Simulation summary

| compound | case | functional | remark | result |
|---|---|---|---|---|
| HCOOH* dissociation to HCOO* + H* on Br/Mo(110) with 5.3 Br atoms/nm² | A = 1.12 nm² | harmonic transition-state theory on optB88-vdW//rev-vdW-DF2 | the same calculation in rev-vdW-DF2 missed its lab check on clean surfaces' barriers; the layer rearranges into a higher form than its reference, and a lower one may exist | log10(k_f/s⁻¹) at 200 °C 10.5; log10(k_f/s⁻¹) at 300 °C 11.2; log10(k_f/s⁻¹) at 400 °C 11.6; log₁₀(k_−1/s⁻¹), reverse step, per site with θ = 1 for each reacting adsorbate, T = 300 °C 0.3 |
| reaction Ru(EtCp)(dmpd)* → Ru(EtCp)* + dmpd* on Ru(0001) precovered with 5.0 H per nm² | 1.59 nm² cell, dmpd: 2,4-dimethylpentadienyl | harmonic transition-state theory on RPBE//rev-vdW-DF2 | the search may have missed a lower arrangement of the layer; DFT didn't follow the whole path; may be too fast, as any rise to the separated fragments isn't counted; the reactant is unbound in this method, so this means little | log10(k_f/s⁻¹) at 200 °C 1.0; log10(k_f/s⁻¹) at 300 °C 3.1; log10(k_f/s⁻¹) at 400 °C 4.6 |